DFT-PBE predicts that the (010) face of NiAl3 [P21/m] (4.3-Å-thick slab) (remark: doubtful) has a DOS near EF (about ±0.2 eV) of 0.555 states/eV per atom.